Relaxed structures from a DFT study of these cases:
- bulk tetragonal (P4mm) PbTiO3; stress-free
- bulk cubic perovskite SrRuO3; stress-free
- bulk fcc Ir; stress-free
- a shorted capacitor of tetragonal (P4mm) PbTiO3 (001) on SrO-ended SrRuO3(001) and under Ir(001); 17 cation planes thick, ending in TiO2, cubic perovskite SrRuO3 and fcc Ir strained to fit the film, abrupt single-domain model

They can include metastable forms, forms that only their symmetry keeps from distorting, and reference structures, such as a clean host or a free molecule. Many lattices were held, and may come from another functional. Learned potentials proposed many of the starting structures, and made any amorphous part.

A periodic stack of film and electrode (10 Ir, 36 O, 8 Pb, 3 Ru, 4 Sr and 9 Ti atoms), relaxed in r2SCAN+rVV10 with its third lattice vector free:
70
Lattice="3.8785 0 0 0 3.8785 0 0 0 59.3726" pbc="T T T"
Ti 1.939 1.939 1.702
O 1.939 0 1.963
O 0 1.939 1.963
Pb 0 0 3.625
O 1.939 1.939 3.974
Ti 1.939 1.939 5.776
O 1.939 0 6.051
O 0 1.939 6.051
Pb 0 0 7.71
O 1.939 1.939 8.071
Ti 1.939 1.939 9.87
O 1.939 0 10.149
O 0 1.939 10.149
Pb 0 0 11.809
O 1.939 1.939 12.171
Ti 1.939 1.939 13.97
O 1.939 0 14.247
O 0 1.939 14.247
Pb 0 0 15.905
O 1.939 1.939 16.265
Ti 1.939 1.939 18.063
O 1.939 0 18.342
O 0 1.939 18.342
Pb 0 0 20.001
O 1.939 1.939 20.365
Ti 1.939 1.939 22.163
O 1.939 0 22.443
O 0 1.939 22.443
Pb 0 0 24.101
O 1.939 1.939 24.464
Ti 1.939 1.939 26.262
O 1.939 0 26.541
O 0 1.939 26.541
Pb 0 0 28.198
O 1.939 1.939 28.558
Ti 1.939 1.939 30.368
O 1.939 0 30.593
O 0 1.939 30.593
Ir 1.939 0 32.635
Ir 0 1.939 32.635
Ir 0 0 34.47
Ir 1.939 1.939 34.51
Ir 1.939 0 36.407
Ir 0 1.939 36.407
Ir 0 0 38.352
Ir 1.939 1.939 38.373
Ir 1.939 0 40.158
Ir 0 1.939 40.158
Sr 0 0 43.092
O 1.939 1.939 43.103
Ru 1.939 1.939 45.029
O 1.939 0 45.099
O 0 1.939 45.099
Sr 0 0 47.073
O 1.939 1.939 47.135
O 1.939 0 49.144
O 0 1.939 49.144
Ru 1.939 1.939 49.101
Sr 0 0 51.058
O 1.939 1.939 51.156
Ru 1.939 1.939 53.126
O 1.939 0 53.236
O 0 1.939 53.236
Sr 0 0 54.933
O 1.939 1.939 55.225
Ti 1.939 1.939 57.022
O 1.939 0 57.227
O 0 1.939 57.227
Pb 0 0 58.936
O 1.939 1.939 59.26

A periodic stack of film and electrode (10 Ir, 36 O, 8 Pb, 3 Ru, 4 Sr and 9 Ti atoms), relaxed in r2SCAN+rVV10 with its third lattice vector free:
70
Lattice="3.8785 0 0 0 3.8785 0 0 0 59.5133" pbc="T T T"
Pb 0 0 0.02
O 1.939 0 1.668
O 0 1.939 1.668
Ti 1.939 1.939 1.96
O 1.939 1.939 3.754
Pb 0 0 4.14
O 1.939 0 5.789
O 0 1.939 5.789
Ti 1.939 1.939 6.082
O 1.939 1.939 7.874
Pb 0 0 8.256
O 1.939 0 9.905
O 0 1.939 9.905
Ti 1.939 1.939 10.197
O 1.939 1.939 11.991
Pb 0 0 12.376
O 1.939 0 14.027
O 0 1.939 14.027
Ti 1.939 1.939 14.319
O 1.939 1.939 16.112
Pb 0 0 16.494
O 1.939 0 18.142
O 0 1.939 18.142
Ti 1.939 1.939 18.433
O 1.939 1.939 20.228
Pb 0 0 20.609
O 1.939 0 22.259
O 0 1.939 22.259
Ti 1.939 1.939 22.544
O 1.939 1.939 24.346
Pb 0 0 24.701
O 1.939 0 26.361
O 0 1.939 26.361
Ti 1.939 1.939 26.621
O 1.939 1.939 28.44
Pb 0 0 28.752
O 1.939 0 30.468
O 0 1.939 30.468
Ti 1.939 1.939 30.665
O 1.939 1.939 32.464
Sr 0 0 32.749
O 1.939 0 34.449
O 0 1.939 34.449
Ru 1.939 1.939 34.558
O 1.939 1.939 36.527
Sr 0 0 36.623
O 1.939 0 38.537
O 0 1.939 38.537
Ru 1.939 1.939 38.579
O 1.939 1.939 40.546
Sr 0 0 40.609
O 1.939 0 42.586
O 0 1.939 42.586
Ru 1.939 1.939 42.655
Sr 0 0 44.602
O 1.939 1.939 44.582
Ir 1.939 0 47.548
Ir 0 1.939 47.548
Ir 1.939 1.939 49.334
Ir 0 0 49.353
Ir 1.939 0 51.298
Ir 0 1.939 51.298
Ir 0 0 53.236
Ir 1.939 1.939 53.195
Ir 1.939 0 55.069
Ir 0 1.939 55.069
O 1.939 0 57.11
O 0 1.939 57.11
Ti 1.939 1.939 57.35
O 1.939 1.939 59.154
